* AuNiPdPt in P4mm, tetragonal: DFT (r2SCAN) number of 5d electrons per gold atom in filled states 9.7, centre of gravity of the occupied Au 5d states with respect to the Fermi energy -4.26 eV
* C9H6Br3F6N3O4S2 in P-1: r²SCAN+rVV10 number of 2p electrons per nitrogen atom in filled states 3.3, normalized first moment of the occupied N 2p projected density of states about the VBM -5.16 eV, number of 3p electrons per sulfur atom in filled states 1.5, normalized first moment of the occupied S 3p projected density of states about the VBM -7.30 eV, number of 4p electrons per bromine atom in filled states 4.9, normalized first moment of the occupied Br 4p projected density of states about the VBM -2.91 eV
* Al<sub>2</sub>Zn in I4/mmm, tetragonal: DFT (r2SCAN) number of 3d electrons per zinc atom in filled states 9.9, centre of gravity of the occupied Zn 3d states with respect to the Fermi energy -7.94 eV, number of 3p electrons per aluminum atom in filled states 2.4, centre of gravity of the occupied Al 3p states with respect to the Fermi energy -4.50 eV
* CuLa<sub>6</sub>Te<sub>5</sub> in C2/m, monoclinic: r²SCAN+rVV10 number of 5s electrons per tellurium atom in filled states 1.6, centre of gravity of the occupied Te 5s states with respect to the Fermi energy -12.05 eV, number of 5p electrons per tellurium atom in filled states 4.4, centre of gravity of the occupied Te 5p states with respect to the Fermi energy -3.79 eV
* Re<sub>7</sub>Si<sub>6</sub>U<sub>4</sub> in Im-3m, cubic: DFT (r2SCAN) number of 6d electrons per uranium atom in filled states 3.2, centre of gravity of the occupied U 6d states with respect to the Fermi energy -3.50 eV, number of 5f electrons per uranium atom in filled states 2.9, centre of gravity of the occupied U 5f states with respect to the Fermi energy -1.11 eV, number of 5d electrons per rhenium atom in filled states 5.9, centre of gravity of the occupied Re 5d states with respect to the Fermi energy -2.53 eV
* CuSe<sub>2</sub>Y<sub>3</sub> in C2/m, monoclinic: DFT (r2SCAN) number of 4d electrons per yttrium atom in filled states 2.2, centre of gravity of the occupied Y 4d states with respect to the Fermi energy -2.67 eV, number of 3d electrons per copper atom in filled states 9.7, centre of gravity of the occupied Cu 3d states with respect to the Fermi energy -3.32 eV, number of 4p electrons per selenium atom in filled states 4.6, centre of gravity of the occupied Se 4p states with respect to the Fermi energy -4.67 eV
* As<sub>2</sub>GaNb<sub>5</sub> in I4/mcm, tetragonal: DFT (r2SCAN) number of 4d electrons per niobium atom in filled states 4.3, centre of gravity of the occupied Nb 4d states with respect to the Fermi energy -2.50 eV, number of 4s electrons per gallium atom in filled states 1.0, centre of gravity of the occupied Ga 4s states with respect to the Fermi energy -7.60 eV, number of 4p electrons per gallium atom in filled states 2.3, centre of gravity of the occupied Ga 4p states with respect to the Fermi energy -3.46 eV
* GeO<sub>14</sub>Ti<sub>3</sub>Y<sub>4</sub> in R-3m, rhombohedral: DFT (r2SCAN) number of 4d electrons per yttrium atom in filled states 1.1, normalized first moment of the occupied Y 4d projected density of states about the VBM -2.95 eV, number of 3d electrons per titanium atom in filled states 1.9, normalized first moment of the occupied Ti 3d projected density of states about the VBM -3.20 eV, number of 4s electrons per germanium atom in filled states 0.6, normalized first moment of the occupied Ge 4s projected density of states about the VBM -7.10 eV
* B<sub>2</sub>La<sub>3</sub>N<sub>3</sub> in P2/m, monoclinic: DFT (r2SCAN) number of 2p electrons per nitrogen atom in filled states 3.9, centre of gravity of the occupied N 2p states with respect to the Fermi energy -3.50 eV
* AlAsTe in Pca2<sub>1</sub>, orthorhombic: DFT (r2SCAN) number of 3p electrons per aluminum atom in filled states 1.9, number of 4s electrons per arsenic atom in filled states 1.6, normalized first moment of the occupied As 4s projected density of states about the VBM -10.93 eV, number of 4p electrons per arsenic atom in filled states 3.6, normalized first moment of the occupied As 4p projected density of states about the VBM -3.19 eV, number of 5s electrons per tellurium atom in filled states 1.7
* GeSb<sub>2</sub>Ti<sub>8</sub> in C2/m, monoclinic: DFT (r2SCAN) number of 3d electrons per titanium atom in filled states 3.0, centre of gravity of the occupied Ti 3d states with respect to the Fermi energy -1.44 eV, number of 4s electrons per germanium atom in filled states 1.4, centre of gravity of the occupied Ge 4s states with respect to the Fermi energy -9.15 eV, number of 4p electrons per germanium atom in filled states 3.3, centre of gravity of the occupied Ge 4p states with respect to the Fermi energy -3.10 eV
* La2YRh in Cmcm: DFT (r2SCAN) number of 4d electrons per rhodium atom in filled states 8.3, centre of gravity of the occupied Rh 4d states with respect to the Fermi energy -2.58 eV
* C<sub>18</sub>H<sub>14</sub>N<sub>4</sub>O<sub>3</sub> in P-1, triclinic: r²SCAN+rVV10 number of 2p electrons per nitrogen atom in filled states 3.1, normalized first moment of the occupied N 2p projected density of states about the VBM -4.66 eV
* C38-type manganese aluminum germanide: DFT (r2SCAN) number of 3d electrons per manganese atom in filled states 5.9, centre of gravity of the occupied Mn 3d states with respect to the Fermi energy -2.45 eV, number of 3p electrons per aluminum atom in filled states 2.0, centre of gravity of the occupied Al 3p states with respect to the Fermi energy -4.91 eV, number of 4s electrons per germanium atom in filled states 1.3, centre of gravity of the occupied Ge 4s states with respect to the Fermi energy -9.46 eV
* AcLa<sub>3</sub>Rb<sub>4</sub>Se<sub>8</sub> in R-3m, rhombohedral: r²SCAN+rVV10 number of 5f electrons per actinium atom in filled states 0.5, normalized first moment of the occupied Ac 5f projected density of states about the VBM -1.91 eV, number of 4p electrons per selenium atom in filled states 4.9, normalized first moment of the occupied Se 4p projected density of states about the VBM -0.98 eV
* AuBrCl<sub>2</sub>Rb<sub>4</sub> in I4/mmm, tetragonal: r²SCAN+rVV10 number of 4p electrons per rubidium atom in filled states 6.0, normalized first moment of the occupied Rb 4p projected density of states about the VBM -9.68 eV, number of 5d electrons per gold atom in filled states 10, normalized first moment of the occupied Au 5d projected density of states about the VBM -1.20 eV, number of 4p electrons per bromine atom in filled states 5.8, normalized first moment of the occupied Br 4p projected density of states about the VBM -1.54 eV
* Cs<sub>2</sub>Ru(NO)Cl<sub>5</sub>·2H<sub>2</sub>O in P2<sub>1</sub>/c, monoclinic: DFT (r2SCAN) number of 5p electrons per cesium atom in filled states 6.0, normalized first moment of the occupied Cs 5p projected density of states about the VBM -6.76 eV, number of 4d electrons per ruthenium atom in filled states 6.2, normalized first moment of the occupied Ru 4d projected density of states about the VBM -2.74 eV, number of 2p electrons per oxygen atom in filled states 4.6, normalized first moment of the occupied O 2p projected density of states about the VBM -5.42 eV
* GaLaOSr<sub>2</sub> in P4/mmm, tetragonal: r²SCAN+rVV10 number of 4p electrons per gallium atom in filled states 3.1, centre of gravity of the occupied Ga 4p states with respect to the Fermi energy -0.89 eV, number of 2p electrons per oxygen atom in filled states 5.1, centre of gravity of the occupied O 2p states with respect to the Fermi energy -5.06 eV
* CeGdO<sub>2</sub>S in P3m1, trigonal: DFT (r2SCAN) number of 4f electrons per gadolinium atom in filled states 7.1, normalized first moment of the occupied Gd 4f projected density of states about the VBM -5.56 eV, number of 2p electrons per oxygen atom in filled states 4.8, normalized first moment of the occupied O 2p projected density of states about the VBM -4.86 eV, number of 3p electrons per sulfur atom in filled states 4.7, normalized first moment of the occupied S 3p projected density of states about the VBM -3.80 eV
* PaSi<sub>2</sub> in P6/mmm, hexagonal: DFT (r2SCAN) number of 6d electrons per protactinium atom in filled states 3.2, centre of gravity of the occupied Pa 6d states with respect to the Fermi energy -3.47 eV, number of 5f electrons per protactinium atom in filled states 1.8, centre of gravity of the occupied Pa 5f states with respect to the Fermi energy -0.96 eV, number of 3p electrons per silicon atom in filled states 2.6, centre of gravity of the occupied Si 3p states with respect to the Fermi energy -4.12 eV
* Ga<sub>8</sub>InMg<sub>2</sub> in P4/mmm, tetragonal: DFT (r2SCAN) number of 4p electrons per gallium atom in filled states 2.1, centre of gravity of the occupied Ga 4p states with respect to the Fermi energy -3.87 eV
* BiLa<sub>6</sub>P<sub>2</sub>Se<sub>3</sub> in C2/m, monoclinic: r²SCAN+rVV10 number of 5d electrons per lanthanum atom in filled states 2.0, number of 4f electrons per lanthanum atom in filled states 0.2, centre of gravity of the occupied La 4f states with respect to the Fermi energy -2.28 eV, number of 6s electrons per bismuth atom in filled states 1.5, centre of gravity of the occupied Bi 6s states with respect to the Fermi energy -10.79 eV, number of 6p electrons per bismuth atom in filled states 3.6
* H<sub>4</sub>Th<sub>2</sub>Tl in I4/mcm, tetragonal: DFT (r2SCAN) number of 6p electrons per thallium atom in filled states 2.0, centre of gravity of the occupied Tl 6p states with respect to the Fermi energy -1.81 eV, number of 1s electrons per hydrogen atom in filled states 1.0, centre of gravity of the occupied H 1s states with respect to the Fermi energy -5.16 eV
* Ca<sub>3</sub>Cu<sub>2</sub>Ge<sub>3</sub> in Cmcm, orthorhombic: DFT (r2SCAN) number of 3d electrons per copper atom in filled states 9.7, centre of gravity of the occupied Cu 3d states with respect to the Fermi energy -3.05 eV, number of 4s electrons per germanium atom in filled states 1.6, centre of gravity of the occupied Ge 4s states with respect to the Fermi energy -8.24 eV, number of 4p electrons per germanium atom in filled states 3.7, centre of gravity of the occupied Ge 4p states with respect to the Fermi energy -2.13 eV
* NbRhTe<sub>2</sub> in P2<sub>1</sub>/c, monoclinic: r²SCAN+rVV10 number of 4d electrons per rhodium atom in filled states 8.3, centre of gravity of the occupied Rh 4d states with respect to the Fermi energy -2.96 eV, number of 4d electrons per niobium atom in filled states 4.2, centre of gravity of the occupied Nb 4d states with respect to the Fermi energy -2.62 eV, number of 5s electrons per tellurium atom in filled states 1.8, centre of gravity of the occupied Te 5s states with respect to the Fermi energy -11.60 eV
* C12H24Cl2CuMn2N4O8 in P-1: r²SCAN+rVV10 number of 3p electrons per chlorine atom in filled states 5.7, normalized first moment of the occupied Cl 3p projected density of states about the VBM -3.24 eV
* SrGa2GeO6 in C2/c: DFT (r2SCAN) number of 4p electrons per germanium atom in filled states 1.0, normalized first moment of the occupied Ge 4p projected density of states about the VBM -4.14 eV, number of 2p electrons per oxygen atom in filled states 5.0, normalized first moment of the occupied O 2p projected density of states about the VBM -2.12 eV
* CsI<sub>3</sub>Ni in P6<sub>3</sub>/mmc, hexagonal: r²SCAN+U+rVV10 number of 5p electrons per cesium atom in filled states 6.0, normalized first moment of the occupied Cs 5p projected density of states about the VBM -7.68 eV, number of 3d electrons per nickel atom in filled states 8.5, normalized first moment of the occupied Ni 3d projected density of states about the VBM -3.77 eV, number of 5p electrons per iodine atom in filled states 5.5, normalized first moment of the occupied I 5p projected density of states about the VBM -1.64 eV
* BaAg2Bi2 in I4/mmm: r²SCAN+rVV10 number of 6p electrons per bismuth atom in filled states 4.1, centre of gravity of the occupied Bi 6p states with respect to the Fermi energy -2.78 eV
* CoIrMn<sub>2</sub>Si<sub>2</sub>Ti<sub>2</sub> in P-4m2, tetragonal: DFT (r2SCAN) number of 5d electrons per iridium atom in filled states 8.0, normalized first moment of the occupied Ir 5d projected density of states about the VBM -4.30 eV, number of 3p electrons per silicon atom in filled states 3.1, normalized first moment of the occupied Si 3p projected density of states about the VBM -4.76 eV
* BaO<sub>4</sub>Sc<sub>2</sub> in Cmcm, orthorhombic: DFT (r2SCAN) number of 5p electrons per barium atom in filled states 5.9, normalized first moment of the occupied Ba 5p projected density of states about the VBM -10.33 eV, number of 3d electrons per scandium atom in filled states 1.2, normalized first moment of the occupied Sc 3d projected density of states about the VBM -2.20 eV, number of 2p electrons per oxygen atom in filled states 5.1, normalized first moment of the occupied O 2p projected density of states about the VBM -1.71 eV
* MoO<sub>6</sub>PaPb<sub>2</sub> in C2/m, monoclinic: r²SCAN+U number of 6s electrons per lead atom in filled states 1.8, normalized first moment of the occupied Pb 6s projected density of states about the VBM -6.94 eV, number of 6p electrons per lead atom in filled states 0.9, normalized first moment of the occupied Pb 6p projected density of states about the VBM -4.24 eV, number of 6d electrons per protactinium atom in filled states 1.7, normalized first moment of the occupied Pa 6d projected density of states about the VBM -4.93 eV